Compound & Symmetry & Method & Result \\
\hline
CsRb2Bi & Fm-3m & HSE06 & atomic volume 47.6 Å³ per atom \\
MgZn$_2$O$_3$ & Immm, orthorhombic & SevenNet-l3i5 (machine-learned potential) & formation enthalpy -1.77 eV/atom \\
AuInSn & P6$_3$mc, hexagonal & PET-OMAD-S (machine-learned potential) & G$_{VRH}$ 12.76 GPa; VRH Young's modulus 35.87 GPa; relative total energy (F$\bar{4}$3m phase taken as zero) 45.84 meV atom⁻¹; ν (Hill average) 0.406; longitudinal wave speed c$_L$ in a polycrystal 2.829 km/s; S-wave velocity of the polycrystalline material 1.126 km/s \\
WV4 & P-1 & PET-OMat-S (machine-learned potential) & atomic volume 14.0 Å³ per atom \\